First-principles data

Al₂Ca₃O₆(001) slab [I4/mmm] | r²SCAN | E_vac − E_VBM 4.43 eV